Simulation summary

HfMoO4 (space group I41/amd) | PET-OMat-S (machine-learned potential) | volume 11 A^3/atom